hydroxylated α-Al2O3(0001) surface bearing 15.3 bridging OH per nm², reaction O-H* + SnMe(NMe2)3 → O-SnMe(NMe2)2* + HNMe2 (first ligand exchange), in-plane supercell area of 1.37 nm² / r2SCAN+rVV10 (remark: not checked against measurements; includes a rearrangement after desorption; other bonds change too) / ΔE for desorption of the volatile product -0.90 eV
reaction Mo(CH2CHCH2)Cp(CO)2* → Mo(CH2CCH2)Cp(CO)2* + H* on Mo(321) precovered with 6.6 CO per nm², in-plane cell area 1.67 nm² / harmonic transition-state theory on rev-vdW-DF2 (remark: this method missed its lab check on clean surfaces' barriers; the barrier may be far too high, as the path may not begin at the reactant's lowest pose; any barrier to entering the layer is left out; may be too fast, as any rise to the separated fragments isn't counted) / log10 of the reactive uptake coefficient at 300 °C, excluding site blocking by the layer 0.0
tetragonal SrTiO3 (I4/mcm), Os on Ti's site, charge 0, spin 1, about C1 symmetry, nucleus: Ti with 6 O at 1.89 to 2.02 Å, 3.94 Å from the atom with the most spin / DD-PBE0 on HSE06 geometries (remark: not checked against measurements; some of the distortion may be the host's own) / CQ(⁴⁷Ti) 8.48 MHz
amorphous HfO2 slab, bare before 10.0 HCl per nm² were added, recoil ejection of HCl from the surface, single trajectory, 0.4014 eV kick to the whole HCl along the outward normal, not covalently bound, Cl 1.31 Å below the topmost atom, 1.19 nm² surface cell at 0 K / r2SCAN molecular dynamics (remark: may be off, as the trajectory didn't conserve energy well; a learned potential made the glass) / Δz of HCl at 355.3 fs 3.51 angstrom / Δz of HCl at 434.8 fs 4 angstrom